Simulation summary

HSE06-D3(BJ)//r²SCAN+rVV10 with a CCSD(T) cluster correction predicts that the etch step (*O)2SiF2 + NH3(g) → (*O)SiF2(NH2) + *OH (NH3 breaking the Si-O back bond; once the site has reacted with 1 HF) on amorphous SiO2 with 4.1 OH per nm² (at the Si that starts bonded to F at 1.57, F at 1.58, O at 1.59 and O at 1.61 Å, whose 1.59 Å bond breaks, 1.45 nm² cell) (remark: r2SCAN+rVV10 missed its lab check on barriers; a higher saddle may lie on the way; one patch of a glass that a learned potential made; one site of one small amorphous model; other bonds change too; the saddle covers only part of the step; the surface is metastable, as it has a lower form) has a forward barrier from the adsorbed state of 1.59 eV, a TS energy relative to isolated reactants of 0.81 eV and a reverse barrier of 0.71 eV.
RPBE//r²SCAN+rVV10 predicts that the reaction H* + H* → H2(g) (recombinative desorption) at the two atoms of one dimer (Si-H and Si-H) on otherwise Cl-saturated Si(001)(2×1) (cell cross-section 2.36 nm² parallel to the surface) (remark: r2SCAN+rVV10 missed its lab check on barriers) has a reaction barrier of 2.52 eV and an activation energy of the reverse reaction starting from the adsorbed products of 0.62 eV.
rev-vdW-DF2//r²SCAN+rVV10 predicts that the reaction H2(g) → H* + H* (dissociative adsorption; H goes to the Ga adatom and H to the Ga rest atom) at an adatom and the nearest rest atom (bare Ga and bare Ga) on clean GaN(0001)-2×2 with Ga adatoms (1.05 nm² cell) (remark: r2SCAN+rVV10 missed its lab check on barriers) has an Ea (relative to the adsorbed state) of 0.34 eV, an ETS relative to separated reactants of 0.22 eV, a reverse barrier of 1.30 eV and an energetic span δE, max(Ej − Ei) with state j after state i of 0.34 eV.
r²SCAN+rVV10 gives the reaction O-H* + Mo(NtBu)2(NMe2)2 → O-Mo(NtBu)2(NMe2)* + HNMe2 (Mo(NtBu)2(NMe2)2 = bis(tert-butylimido)bis(dimethylamido)molybdenum) at a full inhibitor layer of (dimethylamino)trimethylsilane (bound by SiMe3(NMe2) + H* → SiC3H9* + C2H7N; 2.7 per nm²), less one molecule per cell, on amorphous Al2O3 with 7.2 OH per nm² (1.11 nm² cell) (remark: not checked against measurements; crowded by its periodic images; from a constrained structure, not a true saddle; one patch of a glass that a learned potential made; the slab has a lower form; the true top may be higher) an activation energy Ea referenced to the adsorbed state of 0.79 eV.
ωB97M-V//r²SCAN+rVV10 predicts that the reaction SiCl2(g) + Cl* → SiCl3* (insertion in a surface bond) at a surface Si atom on Cl-covered Si(001)-2×1, with one Ge atom just under the site (2.36 nm² cell) (remark: not checked against measurements) has an Ea (relative to the adsorbed state) of 0.52 eV, an ETS relative to separated reactants of 0.21 eV, a reverse barrier of 1.71 eV and an energetic span δE, max(Ej − Ei) with state j after state i of 0.52 eV.
HSE06-D3(BJ)//r²SCAN+rVV10 gives the reaction SiH3* → SiH2* + H* (decomposition of an adsorbed fragment; the group's H moves to a surface C atom that is two bonds from its site) at two neighbouring top atoms (C-SiH3 and bare C) on otherwise hydrogen-covered 4H-SiC(000-1) (cell cross-section 0.98 nm² parallel to the surface) (remark: r2SCAN+rVV10 missed its lab check on barriers) a reaction barrier of 0.66 eV and a reverse barrier of 1.19 eV.
rev-vdW-DF2//r²SCAN+rVV10 gives the reaction RuCp2 → Ru(C5H5)* + C5H5* (RuCp2 = bis(cyclopentadienyl)ruthenium) on Pt (111), bare (cell footprint 1.07 nm²) (remark: r2SCAN+rVV10 missed its lab check on barriers; a higher saddle may lie on the way; crowded by its periodic images; its electronic state is in doubt; the adsorbed molecule has a nearly broken bond) an activation energy Ea referenced to the adsorbed state of 0.24 eV.
r²SCAN+rVV10 gives the reaction O-H* + Ru(acac)3 → O-Ru(acac)2* + Hacac (Ru(acac)3 = tris(acetylacetonato)ruthenium) on amorphous MoO3 with 4.1 OH/nm² (model of the native oxide on Mo) (cell footprint 1.46 nm²) (remark: this method missed its lab check on barriers; an electron probably moves on adsorption; from a constrained structure, not a true saddle; one patch of a glass that a learned potential made; the adsorbed molecule is an ion) an activation energy Ea referenced to the adsorbed state of 1.04 eV.
ωB97M-V//r²SCAN+rVV10 gives the reaction N-H* + Mo(NtBu)2(NMe2)2 → N-Mo(NtBu)2(NMe2)* + HNMe2 (first ligand exchange) on β-Si3N4(0001) substrate with reactive-site densities of 6.0 NH2/nm² and 6.0 NH/nm² (cell cross-section 1.50 nm² parallel to the surface) (remark: r2SCAN+rVV10 missed its lab check on barriers) an Ea (relative to the adsorbed state) of 0.93 eV, an ETS relative to separated reactants of 0.08 eV and an activation energy of the reverse reaction starting from the adsorbed products of 0.74 eV.